Calculated properties

trigonal Ca$_2$IrZn$_6$ (space group P-3m1)
functional: OFR2
remark: doubtful: it includes the strain energy of another functional's geometry
formation energy: -0.31 eV per atom